Simulation summary

[r2SCAN] half-Heusler MgPdSb, (100) surface: work function = 4.30 eV
[r2SCAN+rVV10] In3GaBi4 (P-43m), (100) surface: work function = 4.23 eV
[PBEsol] Fe4CoGe (P4/mmm), (103) surface: work function = 4.92 eV
[r2SCAN] ZrTiCo (Pnma), (001) surface, non-spin-polarized: work function = 3.16 eV
[r2SCAN] Mn5As4 (Cmc2_1), (130) surface: work function = 4.60 eV
[r2SCAN] CeRhAl4Si2 (P4/mmm), (102) surface: work function = 4.27 eV
[r2SCAN] Sc4O5 (I4/m), (101) surface: work function = 2.93 eV
[r2SCAN] W2Mo3Si3 (Ibam), (321) surface: work function = 4.41 eV
[r2SCAN+D4] Sc2GeCl2 (R-3m), (0001) surface: work function = 4.43 eV
[r2SCAN] TiIrBe2 (Fm-3m), (211) surface: work function = 4.34 eV
[r2SCAN] ScNbN2 (P6_3/mmc), (10-10) surface: work function = 3.19 eV
[r2SCAN] arsenopyrite-type RhSb2, (010) surface: work function = 4.68 eV
[r2SCAN] TiO (P-62m), (10-11) surface: work function = 3.46 eV [measured: TiO (phase not stated): work function = 4.7 eV (photoemission spectroscopy)]
[r2SCAN] Fe4Co5 (I4/mmm), (211) surface: work function = 4.39 eV
[r2SCAN] Ho3TlN (Pm-3m), (210) surface: work function = 3.36 eV
[r2SCAN] Sc2Ti3Ge4 (P2_1/c), (30-2) surface: work function = 3.85 eV
[r2SCAN] Co2N (Pnnm), (121) surface: work function = 4.52 eV
[r2SCAN] DyCu4Zn2 (I4/mmm), (312) surface: work function = 3.75 eV
[r2SCAN+rVV10] CaLa2Sb2 (I4/mmm), (110) surface: work function = 2.76 eV
[r2SCAN+rVV10] δ-Pd2Al3 (P-3m1), (0001) surface: work function = 4.44 eV
[r2SCAN] CaAg3Ga2 (P6/mmm), (11-21) surface: work function = 3.85 eV
[r2SCAN+rVV10] Fe5B2 (C2/c), (11-1) surface: work function = 4.36 eV
[r2SCAN] MoNiB2 (Pnma), (001) surface, non-spin-polarized: work function = 4.95 eV
[r2SCAN+rVV10] In2Bi (P6_3/mmc), (11-20) surface: work function = 4.00 eV